| Crystal | Symmetry | Case | Functional | Remark | Result |
|---|---|---|---|---|---|
| Zn2OS | I-42d | electron self-trapping | r2SCAN | no self-trapped carrier was found | energy gain upon self-trapping 0.00 eV |
| (010)-oriented Ni3PdSi4 surface | Pmm2 | terminated by NiSi over NiSi and NiSi | r2SCAN | - | workfunction 4.8 eV |
| MgCd4S5 | I-4 | Mg on Cd's site, in the growth that favours it most | r2SCAN+rVV10 with HSE06 band edges | - | ΔEf(q = +2) with the Fermi energy at the VBM 0.58 eV; ΔEf(q = 0) with the Fermi energy at the VBM 0.08 eV |
| BiTa7O19 | P-6c2 | O vacancy defect (Vac_O), 4h site at (1/3, 2/3, 0.17) | DD-RSH-CAM | further charges may be stable | charge-state transition level (+1/+2) referenced to the VBM 3.82 eV; charge-state transition level (+1/+2) under the CBM 1.42 eV; charge-state transition level (0/+1) referenced to the VBM 4.01 eV; charge-state transition level (0/+1) under the CBM 1.23 eV |
| monoclinic zirconium oxide | - | Si–Y defect pair (Si_Zr–Y_Zr) | r2SCAN | - | pairing energy (energy cost of separating the pair) for Si_Zr^{+1} + Y_Zr^{-1} ⇌ (Si_Zr-Y_Zr)^{0} 0.57 eV; pairing energy (energy cost of separating the pair) for Si_Zr^{0} + Y_Zr^{-1} ⇌ (Si_Zr-Y_Zr)^{-1} 0.39 eV |
| Sr2B5O9(OH)·H2O | P1 | Be on B's site, site 1a at 0.35 0.16 0.42, in the growth that favours it most | r2SCAN with HSE06 band edges | further charges may be stable | energy of defect formation with the Fermi level at the gap centre 0.12 eV |
| MgTe2O5 | Pbcn | Cl on O's site, site 8d at 0.19 0.21 0.18 | r2SCAN with HSE06 band edges | - | charge-state transition level (-1/+1) referenced to the VBM 2.03 eV; charge-state transition level (-1/+1) under the CBM 1.34 eV |
| Y2(CN2)3 | R-3c | (11-20) surface, ending in CN4 over 2 C, from the bulk band edges | r2SCAN | - | valence band maximum below the vacuum level 7.0 eV |